Computed values

1. orthorhombic cobalt dioxide (Pnnm, no. 58): r²SCAN+U+rVV10 largest atomic moment 0.36 μB, magnetisation 0.47 T, size of the spin polarisation at Fermi level 100 %, lead of parallel spins over the best other order 24.5 meV per magnetic atom
2. monoclinic Mn2SeTe2 (C2/m, no. 12): HSE06+D3 (remark: the magnetic order is undecided) largest atomic moment 4.29 μB, magnetisation 0.03 T, lead of parallel spins over the best other order -34 meV per magnetic atom
3. monoclinic Br8Gd4H3K (Pm, no. 6): DFT-r2SCAN largest atomic moment 6.93 μB, magnetisation 0.00 T, lead of parallel spins over the best other order -23 meV per magnetic atom
4. HfNbMn2 (I4/mmm): DFT-r2SCAN largest atomic moment 3.49 μB, magnetisation 0.00 T, size of the spin polarisation at Fermi level 0.00 %
5. tetragonal Cu2O5Se (P41212, no. 92): r²SCAN+U+rVV10 largest atomic moment 0.69 μB, magnetisation 0.00 T, lead of parallel spins over the best other order -11 meV per magnetic atom
6. triclinic Ag2O4RuZn (P-1, no. 2): DFT-r2SCAN (remark: the magnetic order is undecided) largest atomic moment 0.75 μB, magnetisation 0.00 T
7. La2VO5 (P21/m): r²SCAN+U (remark: the magnetic order is undecided) largest atomic moment 0.75 μB, magnetisation 0.09 T, lead of parallel spins over the best other order 0.0 meV per magnetic atom
8. hexagonal Ba3Ir2O9 (P63/mmc, no. 194): DFT-r2SCAN (remark: the magnetic order is undecided) largest atomic moment 0.95 μB, magnetisation 0.00 T